| Crystal | Symmetry | Case | Method | Remark | Surface energy [J/m²] | experiment |
|---|---|---|---|---|---|---|
| CuPt-ordered InGaAs2 | R3m | (11-20) surface, 8.3 Å film | PET-OMat-S (machine-learned potential) | - | 0.44 | - |
| ordered W$_{0.5}$Mo$_{0.5}$Ge$_{0.5}$Si$_{1.5}$(010) surface | Amm2 | 9.1 Å film | PBEsol | - | 2.33 | - |
| chromium disulfide(110) surface | I$\bar{4}$2d | 5.4 Å film | LDA | doubtful: it includes the strain energy of another functional's geometry | 0.22 | - |
| NbW(010) surface | Cmme | 4.5 Å film | PBE | doubtful: it includes the strain energy of another functional's geometry | 2.74 | - |
| K2PtC2 | P-3m1 | (11-20) surface, 7.6 Å film | PET-OMat-S (machine-learned potential) | - | 0.32 | - |
| Mo$_3$TlSe$_3$(0001) surface | P6$_3$/m | 8.9 Å film | WC | doubtful: it includes the strain energy of another functional's geometry | 1.14 | - |
| ilmenite cadmium metastannate(0001) surface | - | 20.0 Å film | PBE | doubtful: it includes the strain energy of another functional's geometry | 0.63 | - |
| bcc iron(111) surface | - | 8.9 Å film | AM05 | doubtful: it includes the strain energy of another functional's geometry | 3.49 | Fe (Im-3m): mean surface energy 2.1 J/m² (generally measured just below the melting point) |
| Cu$_4$Zn(110) surface | I4/m | 12.3 Å film | RPBE | doubtful: it includes the strain energy of another functional's geometry | 1.33 | - |
| Zr2NiZnAl2 | C2/m | (010) surface, 5.7 Å film | PBEsol | - | 1.92 | - |
| fluorite-type AuIn$_2$(111) surface | - | 15.5 Å film | PBE | - | 0.47 | - |
| LaSO | Cmce | (110) surface, 5.4 Å film | r2SCAN | - | 0.96 | - |
| GeSiO4 | Cmmm | (010) surface, 6.1 Å film | rigid-ion Morse (force field) | - | 1.68 | - |
| rhombohedral bismuth(0001) surface | R$\bar{3}$m | 15.5 Å film | PBEsol | - | 0.30 | Bi (phase not stated): mean surface energy 0.55 J/m² (523 K) |
| PdNi2 | P-3m1 | (10-10) surface, 4.6 Å film | r2SCAN | doubtful: it includes the strain energy of another functional's geometry | 1.96 | - |
| zinc germanium nitride(11$\bar{2}$0) surface | R3m | 9.7 Å film | PBE | - | 1.09 | - |
| BaBiO$_2$Br(100) surface | I4mm | 4.1 Å film | SCAN | doubtful: it includes the strain energy of another functional's geometry | 0.48 | - |
| alpha-quartz silica(0001) surface | - | 12.9 Å film | SevenNet-0+D3(BJ) (machine-learned potential) | - | 2.42 | SiO2 (quartz, P3121): mean surface energy 0.78 J/m² (powder) |
| orthorhombic perovskite calcium manganite(100) surface | - | 5.3 Å film | PBEsol | not the ground state | 1.03 | - |
| cobalt(311) surface | Fm$\bar{3}$m | 10.4 Å film | MEAM (force field) | - | 2.29 | Co (Fm-3m): mean surface energy 2.282 J/m² (high temperature, near melting point) |
| FeNiB2 | Pmn21 | (010) surface, 15.3 Å film | PBEsol | doubtful | 2.82 | - |
| RuTi(110) surface | Pm$\bar{3}$m | 10.7 Å film | LDA | - | 3.01 | - |
| rock-salt titanium nitride(001) surface | Fm$\bar{3}$m | 8.5 Å film | RPBE | doubtful: it includes the strain energy of another functional's geometry | 1.18 | - |
| wurtzite magnesium telluride(10$\bar{1}$0) surface | - | 4.0 Å film | r2SCAN | doubtful: it includes the strain energy of another functional's geometry | 0.30 | - |
| AlTaO4 | Pbcn | (010) surface, 16.9 Å film | AM05 | doubtful: it includes the strain energy of another functional's geometry | 1.45 | - |
| HfO2 | Pca21 | (100) surface, 5.2 Å film | rVV10 | doubtful: it includes the strain energy of another functional's geometry | 1.51 | - |
| iron trigallide(001) surface | P4$_2$/mnm | 9.8 Å film | PBE | doubtful | 1.74 | - |
| In$_2$GaP$_3$(100) surface | I$\bar{4}$m2 | 6.1 Å film | PBE | doubtful: it includes the strain energy of another functional's geometry | 0.67 | - |
| AgAuTe(100) surface | Cmcm | 4.4 Å film | PBEsol | - | 0.32 | - |
| La$_4$Y$_2$O$_9$(100) surface | C2/m | 13.5 Å film | r2SCAN | doubtful: it includes the strain energy of another functional's geometry | 1.49 | - |
| Co$_3$Al$_4$(001) surface | C2/m | 4.5 Å film | PBEsol | - | 1.87 | - |
| Zn3SSeTe(010) surface | Cm | t_film = 4.1 Å | PBE+D3(BJ) | doubtful: it includes the strain energy of another functional's geometry | 0.42 | - |